Simulation summary

ordered Mo0.5W0.5S2 (P-6m2), Cl atom occupying a S lattice site (Cl_S) (next to 3 W), 1 of 16 replaced
functional: LDA
remark: doubtful
net spin moment of the cell: 0.000 μB
largest spin moment on one atom: 0.000 μB

(1 0 0) HInO2 surface (Pmn2_1), 10.0 Å thick
functional: PW91
ionization energy: 6.4 eV

manganese phosphide (MnP) (Pnma), (1 0 0) slab, 5.1 Å thick
functional: WC
work function: 4.9 eV

Sr2TiSnO6 (I4/m), (100) surface, 11.2 Å film
functional: HSEsol
calculated smallest direct gap: 4.195 eV

Sn2CaBaO6 (Fm-3m)
functional: SevenNet-0 (machine-learned potential)
shear modulus (Hill average): 81.23 GPa
Young's modulus (Hill average): 204.1 GPa
highest zone-centre vibration of the computed cell: 775.5 cm⁻¹
Poisson's ratio (Hill average): 0.256
longitudinal speed of sound in a polycrystal: 6.418 km/s
transverse speed of sound in a polycrystal: 3.674 km/s

PbSn3O4 (P4mm), sheet, 3 layers
functional: PBE+D3(BJ)
cleavage energy: 0.6 J/m²

(0 1 0) AlGaB2N4 surface (Cm), 4.2 Å thick
functional: HSE06@PBE
remark: doubtful: differences from other cells or methods may come from unequal k-meshes, smearings or other settings
ionization energy: 6.2 eV

BiSb3S3Te3, ultrathin sheet
functional: r²SCAN
remark: doubtful
ionization energy: 5.5 eV